{"formula": "Li6MgF8 (lithium magnesium fluoride)", "sg": "Fm-3m, no. 225", "xc": "r2SCAN", "formation energy from the elements [eV/atom]": -3.3}